Computed values

We ran PBEsol on r2SCAN geometries on calcium incorporated on the platinum sublattice in cubic PtAl2 (Fm-3m, No. 225) (chemical-potential range limited by precipitation of the pure elements or by vacancies forming spontaneously, without other compounds as competing phases) (remark: not checked against measurements) and found that its defect formation energy of dissolved Ca, Pt-rich chemical potentials, bulk Ca reference is 3.55 eV and its defect formation energy of dissolved Ca, Al-rich chemical potentials, bulk Ca reference is 0.95 eV.
When scandium incorporated on the cobalt sublattice in cubic CoSi2 (Fm-3m, No. 225) (chemical-potential range limited by precipitation of the pure elements or by vacancies forming spontaneously, without other compounds as competing phases) is calculated with RPBE on r2SCAN geometries (remark: not checked against measurements), the defect formation energy of dissolved Sc, Co-rich chemical potentials, bulk Sc reference is 2.91 eV and the defect formation energy of dissolved Sc, Si-rich chemical potentials, bulk Sc reference is 1.67 eV.
We ran r2SCAN on cadmium incorporated on the nitrogen sublattice in hexagonal TaN (P-6m2, No. 187) (chemical-potential range limited by precipitation of the pure elements or by vacancies forming spontaneously, without other compounds as competing phases) (remark: not checked against measurements; a structure wasn't relaxed in its final electronic state; may not be converged with the cell's size) and found that its defect formation energy of dissolved Cd, Ta-rich chemical potentials, bulk Cd reference is 11.38 eV and its defect formation energy of dissolved Cd, N-rich chemical potentials, bulk Cd reference is 14.03 eV.
When tin incorporated on the tungsten sublattice in hexagonal WC (P-6m2, No. 187) is calculated with RPBE on r2SCAN geometries (remark: not checked against measurements), the Sn impurity formation energy, referenced to bulk Sn and bulk W is 5.81 eV.
We ran optB86b-vdW on r2SCAN geometries on lithium incorporated on the silicon sublattice in cubic RuSi (Pm-3m, No. 221) (remark: not checked against measurements; may not be converged with the cell's size) and found that its Li impurity formation energy, referenced to bulk Li and bulk Si is -0.70 eV.
When an extra Mn atom in porous organosilicate glass (SiCOH) with two methyl groups to three Si (charge +1, Fermi level at mid-gap, mean over cells' lowest sites) is calculated with PBEsol on r2SCAN geometries (remark: not checked against measurements; the glass is a bond-switching model), the heat of solution relative to bulk Mn is 3.62 eV and the insertion energy relative to an isolated Mn atom is -0.94 eV.
We ran PBEsol on r2SCAN geometries on interstitially incorporated Zn in amorphous SrTiO3 (net charge +2, Fermi energy at midgap, cell average over ground-state sites) (remark: not checked against measurements; a learned potential made the glass) and found that its heat of solution relative to bulk Zn is -0.70 eV and its insertion energy relative to an isolated Zn atom is -2.28 eV.
We ran RPBE on r2SCAN geometries on chromium incorporated on the titanium sublattice in hexagonal TiB2 (P6/mmm, No. 191) (chemical-potential range limited by precipitation of the pure elements or by vacancies forming spontaneously, without other compounds as competing phases) (remark: not checked against measurements; may not be converged with the cell's size) and found that its defect formation energy of dissolved Cr, Ti-rich chemical potentials, bulk Cr reference is 2.48 eV and its defect formation energy of dissolved Cr, B-rich chemical potentials, bulk Cr reference is -0.63 eV.
When one triplet O2 molecule in amorphous MgSiO3 (at one cell's lowest site, centred 2.6 Å from the nearest atom of the undisturbed glass, closest contact O to Mg 2.31 Å) is calculated with PBE0-D3(BJ) on r2SCAN+rVV10 geometries (remark: not checked against measurements; a learned potential made the glass; bonds of the glass change; the search can miss sites where the gas takes an electron or reacts), the E_sol (vs. free gas, < 0 if bound) is 0.23 eV.
When one Be interstitial in porous carbon-doped oxide (SiCOH) with a methyl-to-Si ratio of 2/3 (net charge +2, Fermi energy at midgap, cell average over ground-state sites) is calculated with r2SCAN+rVV10 on r2SCAN geometries (remark: not checked against measurements; the glass is a bond-switching model), the heat of solution relative to bulk Be is 1.86 eV and the insertion energy relative to an isolated Be atom is -2.02 eV.
When interstitially incorporated Nb in amorphous Si3N4 (net charge +1, Fermi energy at midgap, cell average over ground-state sites) is calculated with HSE06 on r2SCAN geometries (remark: not checked against measurements; a learned potential made the glass; the guest binds to a flaw of the glass in some cells), the insertion energy relative to an isolated Nb atom is -5.20 eV.
We ran PBEsol on r2SCAN geometries on rhenium incorporated on the silicon sublattice in tetragonal WSi2 (I4/mmm, No. 139) (remark: not checked against measurements; may not be converged with the cell's size) and found that its Re impurity formation energy, referenced to bulk Re and bulk Si is 4.22 eV.
We ran r2SCAN on Ir on Mo's site in Mo3Si (Pm-3n) (remark: not checked against measurements) and found that its Ir impurity formation energy, referenced to bulk Ir and bulk Mo is 0.85 eV.
We ran r2SCAN on interstitial He in CoSi (P213) (most stable site, He next to 2 Co and 1 Si, He taken from He gas) (remark: not checked against measurements) and found that its dissolution energy neglecting zero-point vibrations is 6.06 eV and its ZPE-corrected solution energy is 6.16 eV.
We ran r2SCAN on an extra Ni atom in amorphous WO3 (charge +3, Fermi level at mid-gap, mean over cells' lowest sites) (remark: not checked against measurements; a learned potential made the glass; charge or spin leaves the guest in some cells; the glass settled further in some cells) and found that its heat of solution relative to bulk Ni is -1.81 eV and its insertion energy relative to an isolated Ni atom is -6.40 eV.
When calcium incorporated on the aluminum sublattice in cubic RuAl (Pm-3m, No. 221) is calculated with optB86b-vdW on r2SCAN geometries (remark: not checked against measurements), the Ca impurity formation energy, referenced to bulk Ca and bulk Al is 3.28 eV.